Simulation summary

crystal & system & theory & remark & bond distance R(O–Si) [Å] & surface–adsorbate O–Al bond length [Å] \\
\hline
α-cristobalite SiO2(101) surface with 4.9 single silanol groups per nm² & surface O atom (bonded to Si, and to Al of the adsorbate; 0.4 Å below the adsorbate-free surface's top heavy atom) beside the adsorbed product of the step O-AlEt2* → O-AlHEt* + CH2=CH2 (earlier: AlEt3 monomer binds at O-H and loses Et as C2H6), coverage 0.61 per nm² & r2SCAN+rVV10 & the product may have lower forms & 1.59 & 1.74 \\